| crystal | symmetry | method | result |
|---|---|---|---|
| Ni$_3$Ir$_2$Zn | P$\bar{1}$ | r²SCAN | minimum Ni–Zn interatomic distance 2.51 Å; minimum Ni–Ir interatomic distance 2.53 Å |
| Y$_3$CTe$_2$ | Immm | r2SCAN+rVV10 | minimum Y–C interatomic distance 2.51 Å; minimum Y–Te interatomic distance 3.01 Å |
| Fr$_2$RbCoF$_6$ | Immm | r2SCAN+U | minimum Co–F interatomic distance 1.92 Å; minimum Rb–F interatomic distance 2.70 Å; minimum Fr–F interatomic distance 3.28 Å |
| Y$_4$Ni$_3$Pt | Pm | r²SCAN | minimum Ni–Ni interatomic distance 2.51 Å; minimum Ni–Pt interatomic distance 2.63 Å; minimum Y–Ni interatomic distance 2.84 Å |